Computed values

Crystal  Case  Method  Remark  Total energy relative to the ferroelectric orthorhombic (Pca2_1) film [meV per formula unit]
orthorhombic HfO₂ (space group Pbca, antipolar)  epitaxial constraint: polar phase (011), biaxial strain 0%, orientation chosen by lowest energy for this phase  r²SCAN+rVV10  not checked against measurements  -19.3